First-principles data

crystal  system  theory  remark  NQCC C_Q for Ga-71 [MHz]
amorphous-phase InGaZnO$_{4}$  Ga atom (bonded to 4 O; 2.83 Å from the defect) at interstitial H (charge -1; as H on metal; nearest metals Zn at 1.8 Å, In at 2.0 Å, Ga at 2.8 Å, Ga at 3.1 Å and In at 3.2 Å)  HSE06 on r2SCAN geometries  such values missed their lab check; a learned potential made the glass; usually not the lowest form at this charge; the sign means little, as η is near 1  -14.6